## (11-20) AlGaInAs3 surface (space group #156), d_slab = 4.1 Å
PBEsol results
surface energy σ: 0.5 J/m^2

## (101) CuO surface (space group #131), d_slab = 5.0 Å
PET-MAD-S 1.6 (machine-learned potential) results
surface energy σ: 0.7 J/m^2

## (10-10) W2TaN3 surface (space group #189), d_slab = 17.3 Å
PBE results
remark: doubtful: it includes the strain energy of another functional's geometry
surface energy σ: 2.0 J/m^2

## (10-10) Ta2HfO6 surface (space group #164), d_slab = 6.3 Å
SevenNet-0 (machine-learned potential) results
surface energy σ: 0.7 J/m^2

## (10-10) SiO2 surface (space group #155), d_slab = 9.3 Å
PBE results
surface energy σ: 1.1 J/m^2
experiment: SiO2 (quartz, P3121): surface energy = 1.03 J/m² ((10-10) face)

## CuSe2 (space group Pnnm), (010) surface, 18.7 Å film
PBEsol results
remark: doubtful: it includes the strain energy of another functional's geometry
surface energy σ: 0.3 J/m^2

## (10-10) hexagonal CdSe surface, d_slab = 11.2 Å
PBE+D4 results
surface energy σ: 0.4 J/m^2

## TlBS3 (space group P21/c), (010) surface, 17.6 Å film
r2SCAN+rVV10 results
remark: doubtful: it includes the strain energy of another functional's geometry
surface energy σ: 0.2 J/m^2

## Ti2GeSi3 (space group C2), (100) surface, 8.4 Å film
WC results
remark: doubtful: it includes the strain energy of another functional's geometry
surface energy σ: 1.9 J/m^2

## (0001) Cd3Th surface (space group #194), d_slab = 4.9 Å
r²SCAN results
surface energy σ: 1.0 J/m^2

## (010) ordered Hf0.5Zr0.5O2 surface (space group #59), d_slab = 5.4 Å
PBEsol results
surface energy σ: 1.8 J/m^2

## (001) AlSc2N3 surface (space group #139), d_slab = 13.1 Å
LDA results
remark: doubtful: it includes the strain energy of another functional's geometry
surface energy σ: 1.2 J/m^2